First-principles data

r2SCAN+rVV10 gives an otherwise bare In<sub>2</sub>O<sub>3</sub>(111) slab in the bixbyite structure carrying 1.7 adsorbed HCl per nm² (1.78 nm² cell) (remark: from a provisional projection) a mean ICOHP of the intact O–In back bonds before modification, for surface O bonded to 1 H of the added atoms of -4.13 eV and a post-modification mean ICOHP of surviving back bonds to In at surface O bonded to 1 added H of -2.56 eV.
r2SCAN + one-dimensional multiphonon theory with HSE06 coupling gives fluorine at the oxygen position (F<sub>O</sub>) in HfO<sub>2</sub> (Pca2<sub>1</sub>, orthorhombic) (on the O site with 3 Hf neighbours at a mean 2.10 Å, net spin 1 μB at charge 0 and 0 μB at charge -1, in a metastable form at charge 0) (remark: one charge is never the lowest (negative U); from an extrapolated curve; near or past the s-wave limit, so it only shows fast capture; such values missed their lab check badly, and real capture can be far faster) a direct nonradiative multiphonon electron capture cross section at T = 300 K, initial charge state 0 of 8.3e-16 cm².